Task: estimate the PBEsol+D3(BJ) result for the (100) surface of NaAgIn2Te4 (space group I-42m) (12.8 Å film).
Answer: computed direct band gap 0.549 eV

Task: estimate the HISS result for N_i^{0} in Nb-Mo-Ru compound Nb2MoRu (space group Fm-3m) (periodic cell with 32 atoms).
Answer: electronic DOS in a window of about ±0.4 eV centered on the Fermi energy 0.226 states/eV per atom

Task: estimate the HISS result for Cu3V2O8 (space group P21/c) (remark: not the ground state).
Answer: computed E_gap (HOMO-LUMO) 3.570 eV and largest single-site spin moment (m_max) 0.796 Bohr magnetons

Task: estimate the LDA result for Cu2SrSiS4 (space group I-42m).
Answer: hole effective mass (harmonic mean over directions) 0.700 m_0